Computed values

LAK on r2SCAN geometries predicts that an O atom (bonded to 3 Ga; 2.52 Å from the defect) at an O vacancy (charge 0; the missing O was bonded to 1 Ga and 2 Zn; nearest metals Ga at 1.5 Å, Zn at 1.5 Å, Zn at 2.2 Å, Ga at 3.2 Å and Ga at 3.6 Å) in InGaZnO₄ in the amorphous state (remark: such values missed their lab check; a learned potential made the glass) has a C_Q(¹⁷O) of 3.64 MHz.